bismuth indium selenide (BiInSe3) (R3m), (0001) slab | DFT-r2SCAN | E_surf: 0.0 J/m2
barium gadolinium scandium oxide (Ba16GdSc15O40) (Pm) | DFT-r2SCAN | average volume per atom: 16 Å3/atom
Na2MgSiSe4 (C2) | DFT-r2SCAN | conduction-band density of states effective mass: 0.27 m_e | hole DOS mass: 4.28 m_e | minimum interband spacing to the next-higher band over near-edge electron states: 0.99 eV | electron effective mass in the lightest direction: 0.24 m_e | maximum directional electron effective mass: 0.31 m_e | abs(Ec↑ − Ec↓): 0.00 eV
TaAsS2 (P-3m1) | DFT-r2SCAN | formation energy from the elements: -0.9 eV/atom
orthorhombic Cu2GeSe3 (Imm2), (011) slab | DFT-r2SCAN | E_surf: 0.4 J/m2
magnesium nickel hafnium oxide (MgNi7Hf4O16) (R-3m) | DFT-HSE06 | calculated energy band gap: 4.4 eV
Ta2O5 (I4/mmm) | r²SCAN+rVV10 | net magnetic moment μ: 0.0 μB per atom
tantalum nickel telluride (TaNi5Te2) (I4/mmm) | r²SCAN+D4 | bulk modulus K: 51 GPa
SrTi3O7 (P21/m), (100) surface | DFT-r2SCAN | E_surf: 0.9 J/m2
LiLaMo6Se6S2 (P1) | r²SCAN+rVV10 | G: 43 GPa | E: 109 GPa
chalcopyrite CuGaSe2 | DFT-r2SCAN | energy cost of the most favourable interchange of two atoms of different species: 1.01 eV
CsTi2W5Si14N28 (Pm) | DFT-r2SCAN | net magnetic moment μ: 0.0 μB per atom
rhodium ruthenium oxide (Rh5Ru2O12) (P-1) | DFT-r2SCAN | formation energy from the elements: -0.9 eV/atom
Ta-Fe-Os-Al compound Ta2FeOsAl2 (P4/mmm) | DFT-r2SCAN | formation energy from the elements: -0.2 eV/atom
sodalite-type SiO2, (110) slab | DFT-r2SCAN (remark: may be polar) | E_surf: 2.1 J/m2 [measured: SiO2 (phase not stated): mean surface energy 0.287 J/m²]
L12 YAl3 | r²SCAN, from the Fermi surface | average plasma frequency: 5.98 eV
HgBeF4 (P21/c) | DFT-r2SCAN | G: 22 GPa | E: 61 GPa
InNHF (P2_1) | HSE06+D3 | formation energy from the elements: -1.0 eV/atom
La4MgNi (F-43m), (111) surface, no spin | DFT-r2SCAN | E_surf: 0.8 J/m2
perovskite SrBiO3 | DFT-HSE06 | calculated direct gap Eg^dir: 2.02 eV
lithium thallium iodide (LiTlI4) (I-4) | r²SCAN+rVV10 | bulk modulus K: 10 GPa
CeN2 (C2/c) | DFT-r2SCAN | bulk modulus K: 124 GPa
potassium erbium iridium sulfide (K3Er2IrS6) (C2/m) | DFT-r2SCAN | formation energy from the elements: -1.7 eV/atom
Lu2CuO4 (I4/mmm) | r²SCAN+U | formation energy from the elements: -3.0 eV/atom
Ca11CuCo8Ge12O48 (C2) | r²SCAN+U | G: 81 GPa | E: 205 GPa
LiVMo2S6 (P63/mcm) | DFT-r2SCAN | formation energy from the elements: -1.1 eV/atom
La-Mg-Ni compound LaMg2Ni9 (R-3m) | DFT-r2SCAN | largest atomic magnetic moment: 0.46 μ_B | magnetization: 0.23 T | magnitude of the spin polarisation P at the Fermi energy: 50 % | energy by which FM order is favored over the best competing order: 12 meV per magnetic atom
Ca8(HTe)(OH)15 (Cm), scheme: MBD-FI, parts: layers | HSE06+TS (on r²SCAN+rVV10's structures) | HSE06+TS exfoliation energy: 30.6 meV/Å^2
potassium zinc hydride (K2Zn3H8) (P4bm) | DFT-r2SCAN | D_calc: 2.66 g/cm^3 | ΔE vs. competing phases: 36 meV/atom | E_coh: 2.06 eV/atom
nickel silicide (NiSi) (Cmcm), (010) slab | learned potential, on a structure that it relaxed and DFT didn't | E_ads(H) from an ML potential on its own relaxed geometry without DFT relaxation: -0.22 eV | CO adsorption energy E_ads by machine-learned force field (MLFF-optimised geometry, not re-optimised with DFT): -0.75 eV | MLIP adsorption energy of H relative to that of CO (MLIP-relaxed structure, no DFT relaxation): 0.52 eV
Ag2TeO2F4 (Pbcn) | DFT-HSE06 | calculated direct gap Eg^dir: 2.15 eV | calculated band gap including spin-orbit coupling: 2.06 eV
CoIrN4I3 (Cmmm), (010) slab | PET-MAD | ΔE_ads of undissociated H2 (relaxed and computed with an ML potential): -0.06 eV